| crystal | symmetry | case | functional | remark | result |
|---|---|---|---|---|---|
| InGaZnO4 | P2/m | vacancy of O next to interstitial H, with its cations ordered, on the O site with 3 In + 1 Zn neighbours at a mean 2.12 Å, net spin 1 μB at charge +2 and 0 μB at charge +1, in a metastable form at charge +1 | DD-r²SCAN | one charge is never the lowest (negative U); the pair isn't bound at some charges | generalised configuration coordinate offset ΔQ between the +2 and +1 charge states 7.01 amu^½ Å; maximum atomic displacement between charge states +2 and +1 0.77 Å |
| dissociation of adsorbed cyclo[C(C)CHCHCHCH] into cyclo[C(C)CCHCHCH]* and H* on Ru(0001) | - | - | harmonic transition-state theory on optB88-vdW//rev-vdW-DF2 | the same calculation in rev-vdW-DF2 missed its lab check on barriers | log10 of the forward rate coefficient in s⁻¹ at 200 °C 5.1; log10 of the forward rate coefficient in s⁻¹ at 300 °C 6.5; log10 of the forward rate coefficient in s⁻¹ at 400 °C 7.5; log10 of the site-normalized backward rate constant in s⁻¹ at unit coverages, 300 °C 8.3 |
| m-HfO<sub>2</sub> | - | Y atom occupying a Hf lattice site (Y<sub>Hf</sub>) | r2SCAN | - | no. of unpaired electrons for defect charge +1 0.0; no. of unpaired electrons for defect charge 0 1; no. of unpaired electrons for defect charge -1 0.0 |
| Σ33 (225)[1-10] symmetric tilt grain boundary in rock-salt MgO | - | - | HSE06 | not checked against measurements | GB energy 2.470 J m⁻² |
| wurtzite AlN with Ca on 16.7% of the cation sites and Sn on 16.7% of the cation sites | - | stress-free, one quasi-random Al32Ca8Sn8N48 cell, single domain | r²SCAN+rVV10 | not checked against measurements | elastic tensor component C<sub>11</sub> 283 GPa; elastic tensor component C<sub>12</sub> 121 GPa; elastic tensor component C<sub>13</sub> 103 GPa; elastic tensor component C<sub>33</sub> 266 GPa; elastic tensor component C<sub>44</sub> 80 GPa |
| GaN | - | Bi atom occupying a Ga lattice site (Bi<sub>Ga</sub>), using elemental reference phases for the atomic chemical potentials | rev-vdW-DF2 with HSE06 band edges | not checked against measurements | defect formation energy E^f for a mid-gap Fermi level 4.53 eV; equilibrium charge state for a mid-gap Fermi level 1 e |
| gas-phase reaction HfCpCl3 + SiH(OSiH3)3 → Hf(Si(OSiH3)3)CpCl2 + HCl | - | second reactant: a molecular model of a hydride; surface modeled: silica | ωB97M-V//ωB97X-D3(BJ) | not checked against measurements | H(products) − H(reactants) at 298 K 191.6 kJ/mol; ΔG<sub>rxn</sub> (100 °C, 1 bar) 206.4 kJ/mol; ΔG<sub>rxn</sub> (200 °C, 1 bar) 211.2 kJ/mol; ΔG<sub>rxn</sub> (300 °C, 1 bar) 216.1 kJ/mol; ΔG<sub>rxn</sub> (400 °C, 1 bar) 221.0 kJ/mol |
| single Na atom on suspended graphene with a one-ring pore (six C atoms removed) and O substituted at its 6 rim sites | - | adsorbed state, relaxed | r²SCAN+rVV10 | this method missed its lab check | perpendicular distance from the mid-plane of the sheet 0.00 Å |